shortite Na2Ca2(CO3)3 by r2SCAN => mean on site force constant (Na) 59 N/m, mean on site force constant (Ca) 122 N/m, mean on site force constant (C) 908 N/m, mean on site force constant (O) 390 N/m
Sr3CrN3 (P63/m) by r2SCAN => mean on site force constant (Sr) 90 N/m, mean on site force constant (Cr) 606 N/m, mean on site force constant (N) 203 N/m
CuCo2(AsO4)2 (P-1) by r2SCAN+U => mean on site force constant (Cu) 220 N/m, mean on site force constant (Co) 175 N/m, mean on site force constant (As) 756 N/m, mean on site force constant (O) 268 N/m
SrLu2O4 (Fd-3m) by r2SCAN => mean on site force constant (Sr) 151 N/m, mean on site force constant (Lu) 238 N/m, mean on site force constant (O) 160 N/m
FeVO4·H2O (P-1) by r2SCAN+U => mean on site force constant (Fe) 235 N/m, mean on site force constant (V) 769 N/m, mean on site force constant (O) 309 N/m, mean on site force constant (H) 265 N/m
SnP2O6 (Cc) by r2SCAN => mean on site force constant (Sn) 140 N/m, mean on site force constant (P) 1023 N/m, mean on site force constant (O) 377 N/m
Ag2MgSnS4 (I-4) by r2SCAN => mean on site force constant (Ag) 42 N/m, mean on site force constant (Mg) 108 N/m, mean on site force constant (Sn) 225 N/m, mean on site force constant (S) 128 N/m
CrPTeS3 (C2/m) by r2SCAN+rVV10 => mean on site force constant (Cr) 179 N/m, mean on site force constant (P) 321 N/m, mean on site force constant (Te) 121 N/m, mean on site force constant (S) 157 N/m
Na2RuO3 (C2/c) by r2SCAN => mean on site force constant (Na) 82 N/m, mean on site force constant (Ru) 455 N/m, mean on site force constant (O) 186 N/m
DyIrSi (Pnma) by r2SCAN => mean on site force constant (Dy) 149 N/m, mean on site force constant (Ir) 151 N/m, mean on site force constant (Si) 161 N/m
Li9NS3 (Pm-3m) by r2SCAN => mean on site force constant (Li) 60 N/m, mean on site force constant (N) 149 N/m, mean on site force constant (S) 94 N/m
Mg5(BO3)3F (Pnma) by r2SCAN => mean on site force constant (Mg) 178 N/m, mean on site force constant (B) 622 N/m, mean on site force constant (O) 337 N/m, mean on site force constant (F) 138 N/m
Sr2YFeO5 (Cmc21) by r2SCAN+U => mean on site force constant (Sr) 122 N/m, mean on site force constant (Y) 245 N/m, mean on site force constant (Fe) 314 N/m, mean on site force constant (O) 151 N/m
Ni2FeTaO6 (R3) by r2SCAN+U => mean on site force constant (Ni) 194 N/m, mean on site force constant (Fe) 238 N/m, mean on site force constant (Ta) 471 N/m, mean on site force constant (O) 216 N/m
InCrCl6 (C2) by r2SCAN+U+rVV10 => mean on site force constant (In) 169 N/m, mean on site force constant (Cr) 226 N/m, mean on site force constant (Cl) 93 N/m
SrCaZnSb2 (Cmc21) by r2SCAN+rVV10 => mean on site force constant (Sr) 54 N/m, mean on site force constant (Ca) 80 N/m, mean on site force constant (Zn) 64 N/m, mean on site force constant (Sb) 95 N/m
low-temperature phase MnBi by r2SCAN => mean on site force constant (Mn) 73 N/m, mean on site force constant (Bi) 79 N/m
FeAl3 (P42/mnm) by r2SCAN => mean on site force constant (Fe) 274 N/m, mean on site force constant (Al) 142 N/m
Ca4FeO5 (C2/m) by r2SCAN+U => mean on site force constant (Ca) 162 N/m, mean on site force constant (Fe) 102 N/m, mean on site force constant (O) 127 N/m
ScMoO4F (C2/m) by r2SCAN => mean on site force constant (Sc) 254 N/m, mean on site force constant (Mo) 995 N/m, mean on site force constant (O) 266 N/m, mean on site force constant (F) 116 N/m
KLaSi(CN2)4 (P21212) by r2SCAN => mean on site force constant (K) 28 N/m, mean on site force constant (La) 182 N/m, mean on site force constant (Si) 608 N/m, mean on site force constant (C) 920 N/m, mean on site force constant (N) 555 N/m
Sr3CoON2 (P4/mmm) by r2SCAN => mean on site force constant (Sr) 107 N/m, mean on site force constant (Co) 251 N/m, mean on site force constant (O) 76 N/m, mean on site force constant (N) 173 N/m
BaPd2As2 (P4/mmm) by r2SCAN => mean on site force constant (Ba) 54 N/m, mean on site force constant (Pd) 85 N/m, mean on site force constant (As) 107 N/m
YIrSn (Pnma) by r2SCAN => mean on site force constant (Y) 99 N/m, mean on site force constant (Ir) 129 N/m, mean on site force constant (Sn) 158 N/m